Calculated properties

rev-vdW-DF2 gives the reaction TiCpCl3* + H* → TiCpCl2* + HCl* on Al-terminated Al3Ti(110) precovered with 17.1 H per nm² (1.4 nm² cell) (remark: the layer rearranges into a higher form than its reference, and a lower one may exist; the search may have missed a lower arrangement of the layer) a Ti-Cl distance in the transition state (breaking bond) of 3.01 Å, a Cl-H distance in the transition state (forming bond) of 1.35 Å, a magnitude of the transition state's imaginary frequency (rigid slab) of 63 cm-1 and a zero-point correction to the forward barrier of 0.00 eV.